According to LDA, a (111)-stacked superlattice of perovskite-structured SrTiO3 and SrZrO3 (1/1 cation-layer stacking, stress-free) (remark: not checked against measurements) has a formation energy relative to 0.5 perovskite SrTiO3 + 0.5 perovskite SrZrO3 of 70.1 meV per formula unit.